Computed values

reaction step Ta(NH₂)I₅(ad) → Ta(HI)(NH)I₄(ad) over ε-TaN(101̄1) with nitrogen termination / rev-vdW-DF2 (remark: this method puts whole depositions too far uphill) / ΔE_rxn (species adsorbed separately) 0.94 eV
α-Al2O3 in R-3c, Hf on Al's site next to interstitial H, charge -1, spin 1/2, about C1 symmetry, nucleus: Al with 6 O at 1.84 to 2.00 Å, 3.45 Å from the atom with the most spin / PBEsol on HSE06 geometries / ²⁷Al quadrupolar coupling constant -5.09 MHz / Voronoi spin population of the atom 0.005 electrons
the aqueous cleavage of the Ti-O bond of TiF3-OTi(OH)3 (a cluster model of TiO2) by H3PO4, 3 further explicit waters, etchant at 1 mol/L, a path on which the metal first binds the new group / ωB97M-V/SMD//B3LYP-D4 (remark: this method missed its lab check; includes the metal's uptake of water; the metal may hold too few waters; forms with a further bridge, which can be much lower, were left out) / electronic energy change on forming the reactant complex from the isolated reactants -126.3 kJ/mol / TS1 electronic energy relative to the free reactants (Ti-O bond forms) -106.5 kJ/mol / first-intermediate electronic energy (after the metal binds a new group other than water, before bond cleavage) referenced to the reactants at infinite separation -153.8 kJ/mol / electronic energy of the second intermediate (bond intact, new non-water ligand on the metal) relative to separated reactants -141.7 kJ/mol / TS3 electronic energy (Ti-O bond breaks, vs. free reactants) -104.9 kJ/mol
hexagonal lanthanum oxide in P3̄m1, scandium substitutional on lanthanum, net spin 1 μB at charge +1 and 0 μB at charge 0 / HSE (remark: the host also self-traps holes; from an extrapolated curve; such barriers missed their lab check, and real ones can be far lower) / classical barrier for hole capture at charge state 0 (configuration-coordinate diagram) 0.04 eV / Marcus-theory energy barrier to hole capture, initial charge 0 0.05 eV
Si(111):H with a single H on every topmost Si atom, O atom (in C3H7O; bonded to C, and to Si of the surface) of reacted acetone (turned into C3H7O (with H from the slab, on Si)), coverage 0.87 per nm² / r2SCAN on r2SCAN+rVV10 geometries (remark: other products may be lower) / atoms-in-molecules (AIM) charge on O in the ground state -1.39 e / atoms-in-molecules (AIM) charge on O with the core vacancy present and its charge counted -0.81 e / Bader electrons gained by the adsorbate upon core-hole creation (overestimates the charge transfer) 0.21
adsorbate-free NiO(100), reaction NiCl2* + NH3(g) → NiCl2(NH3)* at a top Ni atom (originally bonded to 5 O), 1.38 nm² cell / ωB97M-V//r2SCAN+rVV10 (remark: not checked against measurements) / ΔE_rxn for the ligand-uptake step -1.06 eV
a free-standing (110) film of 8 cation layers cut from polar orthorhombic (Pca21) HfO2, polar axis c, with 1 × (O added as a peroxide) on each face per 36 Å² cell / HSE06 on r2SCAN+rVV10 geometries (remark: this method missed its lab check; the k-mesh can miss a band edge) / depth of the bulk valence band maximum below the average of the two surface vacuum levels 8.18 eV
three-step thermal ALD of CoSi₂ using CoCl₂(TMEDA) followed by SiH₄ and then H₂ on the Co/Si-terminated (110) face of CoSi₂, doses: 10 Pa for 2 s then 100 Pa for 10 s then 100 Pa for 10 s, with 5 s purges, tmeda: tetramethylethylenediamine / a mean-field microkinetic model on optB88-vdW//rev-vdW-DF2 (worse than guessing on published processes) (remark: this model missed its lab check; growth from the precursor alone may be false; the model has no sink for the precursor's carbon, so any that stays limits growth; no sign that the precursor is stable; some by-products' volatility is assumed; saturation is unsure, as dense layers rebuild the surface; a dose's limit may be the assumed depth at some temperatures) / ALD process window, max. temperature (50–400 °C scanned) 400 °C
m-zirconia, pair made of a lanthanum substitutional on zirconium and a hydrogen interstitial, charge -1, spin 1/2, about C1 symmetry, nucleus: O with 3 Zr at 2.13 to 2.21 Å and 1 La at 2.43 Å, 2.2 Å from the atom with the most spin / HSE (remark: this charge is never the stable one) / ¹⁷O principal hyperfine coupling constant (smallest in magnitude) 1.86 MHz / intermediate-magnitude principal value of the ¹⁷O hyperfine tensor 2.62 MHz / oxygen-17 hyperfine interaction tensor eigenvalue farthest from zero -8.97 MHz / core contribution to the ¹⁷O Fermi contact term 1.71 MHz
reaction Ni(iPr-dad)2(g) + 10/3 (CH3)2NNH2(g) → Ni(s) + 32/3 CH3NCH2(g) + 4/3 CH4(g), iPr-dad: 1,4-diisopropyl-1,4-diazabutadiene / rev-vdW-DF2 (remark: this method missed its lab check, putting depositions too far uphill) / E_elec(products) − E_elec(reactants) 6.08 eV / reaction free energy at 200 °C with each gas at 1 bar -1.42 eV / reaction free energy at 300 °C with each gas at 1 bar -2.78 eV / reaction free energy at 400 °C with each gas at 1 bar -4.13 eV
m-Hf₀.₅Zr₀.₅O₂ (1̄11) slab in vacuum (P21/c, 6 cation layers), Hf and Zr in alternate planes, bare, doped with 1 Ta for Hf and 1 N for O per 44 Å² cell, dopants in the middle layers / PBEsol on r2SCAN+rVV10 geometries (remark: not checked against measurements) / dissolution energy of monoclinic TaON in the host, releasing monoclinic HfO₂ 0.484 eV per Ta / vacuum-level step change abs(ΔE_vac(doped) − ΔE_vac(undoped)) 0.14 eV
rearranged configuration of F- and NH-bearing amorphous Si₃N₄, one impact of a neutral 5 eV O atom, incident along the normal, on a line that passes 1.77 Å from H 0.7 Å above the top and 1.30 Å from N at the top, slab at 0 K / r2SCAN molecular dynamics (remark: the total energy wasn't well conserved; one trajectory, not a mean; a learned potential made the glass) / maximum recoil energy of any Si target atom 1.84 eV / maximum recoil energy of any N target atom 0.78 eV / maximum recoil energy of any F target atom 0.17 eV / maximum recoil energy of any H target atom 0.52 eV
O vacancy with added H near the interface of monoclinic HfO₂(001) on amorphous SiO₂, 0.2 Å into the monoclinic HfO2 from interface 1 / HISS (remark: one site in one model; the defect moves or rebonds away from this site; includes a wider rearrangement of the stack; its depth differs with its charge; not checked against measurements) / detachment energy of hydrogen as a free atom, with the charge state staying at +1 4.51 eV / detachment energy of hydrogen as a free atom, with the charge state staying at 0 1.92 eV
HfO₂-on-silicon system with (001) substrate orientation, Hf atom (bonded to 5 O at 1.99 to 2.24 Å; 2.1 Å from the defect's centre; 3.0 Å into the amorphous HfO2 from the interface) at an O vacancy (charge 0; 3.2 Å into the amorphous HfO2 from the interface) in a stack / PBEsol ΔSCF on HSE06 geometries (remark: atoms' shifts narrowly missed their lab check; one small model of the interface; without the defect, a final state kept from drawing electrons into an empty level; the frozen core made Hf's shifts 21% too large in test molecules) / Hf 4f core-level shift relative to the same atom in the defect-free structure -0.53 eV / Hf 4f ΔBE, initial-state part (with defect minus without, same atom) -0.08 eV / final-state relaxation contribution to the Hf 4f BE shift vs. the same atom with no defect -0.45 eV
bilayer of GaSe-type Ga2SSe (S-Ga-Ga-Se from the bottom) on HfS2 in AbC BaaB stacking, sites lettered from the bottom, anions in capitals, strained to a common lattice / HSE06 on r2SCAN+rVV10 geometries (remark: not checked against measurements) / calculated band-gap energy 1.65 eV
N-adsorbed Mo(211) (θ = 2.1 N/nm², initially adsorbate-free surface), removal of one surface atom as Mo(g), 0.97 nm² cell / RPBE//r2SCAN+rVV10 (remark: not checked against measurements; an upper bound; its electronic state is in doubt; r2SCAN+rVV10's magnetism here may be an artefact) / E_removal (easiest site found, any ligands from the surface) 6.36 eV